Calculated properties

ordered Cd0.75Hg0.25Pt in I4/mmm, tetragonal (in the Cd3Pt4Zn lattice) was studied in HSE12, where its density of states within about 0.2 eV of the Fermi level equals 0.162 states/eV per atom.
Within LAK, ZrTiOSe in P-6m2 is found to have a density of states within about 0.2 eV of the Fermi level of 0.694 states/eV per atom.
Hg2ZnSeTe2 in Imm2 (at 3 GPa) was studied in OFR2, where its volume equals 28.7 Å³/atom.
Hf4AuSiC2 in P-6m2 was studied in DFT-PBEsol, where its elastic constant C33 equals 307.6 GPa, its elastic constant C44 equals 69.61 GPa, its Poisson's ratio (Hill average) equals 0.294, its longitudinal speed of sound in a polycrystal equals 4.703 km/s, its transverse speed of sound in a polycrystal equals 2.542 km/s and its elastic Debye temperature equals 338.1 K.
Within DFT-PBEsol, AgGaSeTe in I212121 is found to have an elastic Debye temperature of 193.5 K.
Within DFT (r2SCAN), NbCoSi in F-43m, cubic is found to have a hole mass (harmonic mean over directions) of 0.553 m_e.
Within hybrid DFT (HSE06), AuZn in P-6m2, hexagonal (in the AuAl lattice) is found to have a lowest optical phonon at the zone centre (negative if imaginary) of 143.5 cm⁻¹.
Within PET-OMAD-S (machine-learned potential), In5Ga2N3As4 in R3m, rhombohedral is found to have a volume of 20.9 Å³/atom.
TaNiSi in P-62m, hexagonal was studied in HSE12s+SOC, where its density of states within about 0.2 eV of the Fermi level equals 0.452 states/eV per atom.
Within hybrid DFT (HSE06), LaScCu2O2Te2 in P4mm, tetragonal (in the LuScCu2O2Te2 lattice) is found to have a theoretical band gap of 1.28 eV.
Ag2CdGeS4 in I-42m, tetragonal (uniaxial strain ∥ [100]: -2%) was studied in hybrid DFT (HSE06), where its volume equals 23.2 Å³/atom.
BiAsSe in C2/m (at 1.5 GPa) was studied in r2SCAN+D3(BJ), where its lowest optical phonon at the zone centre (negative if imaginary) equals -40.10 cm⁻¹.